Simulation summary

## LaZnIn (P63mc, #186), point defect Ag_In, 1 out of 8
r²SCAN results
cell length a: 4.764 Å
unit cell dimension c: 7.815 Å
average nearest-neighbor distance at the 3-coordinate dopant site: 2.742 Å
relative change in mean atomic volume: -0.804 %

## Ba2SrSeO6 (Fm-3m), H substituting for O, 1 in 24
r2SCAN+D3(BJ) results
remark: doubtful: a missing or small moment may come from starting with too little spin, or none
calculated widest band gap in the vicinity of the Fermi level: 1.830 eV
calculated HOMO-LUMO energy gap ΔEHL: 0.000 eV

## UNi2As2(100) surface (P4/nmm, #129), thickness t = 4.1 Å
PBEsol+SOC results
remark: doubtful
net magnetic moment μ: 0.20 Bohr magnetons per atom

## W2Mo3S4Se6 (Cm), sheet, 1 layer
r2SCAN+D3(BJ)-ATM results
EA: 4.01 eV

## SrMg2H6 (P-31m, #162)
LAK results
me*: 0.52 mₑ

## La4Pt2Pd6Al7Ni (C2, #5), near pair
TM results
remark: doubtful: it includes the strain energy of another functional's geometry
energy of the pair relative to the two isolated defects: -0.041 eV

## ordered W0.5Mo0.5S2 (Cm, #8)
PET-OMat-S+D3(BJ) (machine-learned potential) results
atomic volume: 17.6 A^3/atom

## LiMgCl2Br (P21/m), (010) surface, 9.4 Å film
r²SCAN results
γ_surf: 0.29 J/m^2

## La2PtN2(001) surface (I4/mmm, #139), thickness t = 12.6 Å
HSE06 results
remark: doubtful: it includes the strain energy of another functional's geometry
γ_surf: 1.42 J/m^2

## Si2CGe (Cm), neutral Ge-on-Si antisite (site 8 of 8), 48-atom cell
LDA results
density of states N(E) averaged over approximately EF ± 0.4 eV: 0.165 states/eV per atom

## GeSi5 (Cc, #9), point defect B_Si (site 3 of 5), 1 out of 60
PBEsol results
remark: doubtful
substitution energy E_sub: 0.60 eV

## ZrNi3S3 (R-3, #148), point defect Al_Ni, 1 out of 12
r²SCAN results
density of states N(E) averaged over approximately EF ± 0.4 eV: 0.496 states/eV per atom
spin polarisation near the Fermi level: -17.64 %
net spin magnetisation per cell: 2.307 μ_B
maximum spin magnetic moment on a single atom: 0.454 μ_B

## V2O5 (Cc, #9), neutral point defect H_i, 28 atoms per supercell
WC results
net spin magnetisation per cell: 0.925 μ_B
maximum spin magnetic moment on a single atom: 0.334 μ_B

## SnGe2Si4 (Cm, #8), point defect Sb_Sn (next to 4 Si), 1 out of 6
HSE06 results
calculated widest band gap in the vicinity of the Fermi level: 0.507 eV
calculated HOMO-LUMO energy gap ΔEHL: 0.000 eV

## ordered Mg0.25Cd0.25Zn0.5Te(11-20) surface (P3m1, #156), thickness t = 4.4 Å
vdW-DF2 results
EA: 3.66 eV

## FeAl2 (Fd-3m, #227), point defect Ga_Al (14-fold site), 1 out of 16
r²SCAN results
density of states N(E) averaged over approximately EF ± 0.4 eV: 0.524 states/eV per atom
spin polarisation near the Fermi level: -58.95 %
net spin magnetisation per cell: 10.74 μ_B
maximum spin magnetic moment on a single atom: 1.525 μ_B

## Zr2PdNiCu2Ga2 (P-4m2, #115), neutral point defect Va_Cu (8-fold site), 32 atoms per supercell
r2SCAN+rVV10 results
density of states N(E) averaged over approximately EF ± 0.4 eV: 0.430 states/eV per atom

## ordered PtSe1.5Te0.5 (P2/m, #10), point defect Br_Te, 1 out of 4
r2SCAN+rVV10 results
density of states N(E) averaged over approximately EF ± 0.4 eV: 0.319 states/eV per atom

## SrMg2Pd (Cmcm, #63), point defect Ca_Sr, 1 out of 8
r²SCAN results
density of states N(E) averaged over approximately EF ± 0.4 eV: 0.522 states/eV per atom

## Ca5P3H (P63/mcm, #193)
r²SCAN results
calculated widest band gap in the vicinity of the Fermi level: 0.987 eV
calculated HOMO-LUMO energy gap ΔEHL: 0.987 eV

## BaAu2Si(110) surface (I41/amd, #141), thickness t = 9.4 Å
SevenNet-0 (machine-learned potential) results
γ_surf: 0.36 J/m^2

## InGaB2As3Sb (P1, #1)
MACE-MPA-0 (machine-learned potential) results
bulk modulus: 63 GPa

## Ta7Ir6 (R-3m), (10-11) surface, 13.4 Å film
vdW-DF3-opt1 results
remark: doubtful: it includes the strain energy of another functional's geometry
γ_surf: 3.08 J/m^2

## ordered TiTa0.5Nb0.5N2(100) surface (I4/mmm, #139), thickness t = 6.5 Å
r²SCAN results
electron work function: 2.69 eV

## BaCuAs (P213, #198)
PET-OMAD-S+D3(BJ) (machine-learned potential) results
bulk modulus: 53 GPa

## Hf6NbC4N3 (Cm, #8), neutral point defect N_C (site 1 of 4), 42-atom supercell, referenced to the pure elements
PET-OMAD-S (machine-learned potential) results
formation energy: -2.18 eV

## Cu2AlBSe4 (I-4, #82), point defect Pb_B, 1 out of 4
HSE06 results
calculated widest band gap in the vicinity of the Fermi level: 1.022 eV
calculated HOMO-LUMO energy gap ΔEHL: 0.000 eV

## Pd3V2S8, point defect P_S (3-fold site) in a sheet, P doping level: 3.12%
PBEsol results
remark: doubtful: the cells may differ in a second way, such as a distortion that only some of them made, so their differences needn't come from the stated change
average nearest-neighbor distance at the 3-coordinate dopant site: 2.288 Å

## α-Ge3N4, point defect Cu_Ge (site 2 of 2), 1 out of 12
HSE06 results
remark: doubtful: the moment doesn't fit the electron count, so bands are partly filled on this k-mesh
calculated widest band gap in the vicinity of the Fermi level: 2.033 eV
calculated HOMO-LUMO energy gap ΔEHL: 0.000 eV
net spin magnetisation per cell: 2 μ_B
maximum spin magnetic moment on a single atom: 0.694 μ_B

## TiRhAs (P31m), neutral As vacancy (next to 6 Rh and 3 Ti), 27-atom cell
r2SCAN-L results
density of states N(E) averaged over approximately EF ± 0.4 eV: 0.776 states/eV per atom

## Ca3Ni4Si4N3 (I4/mmm, #139)
LDA results
remark: doubtful: it includes the strain energy of another functional's geometry
formation enthalpy: -1.01 eV/atom

## Sr3In4Al2(010) surface (C2/m, #12), thickness t = 7.3 Å
vdW-DF results
electron work function: 3.03 eV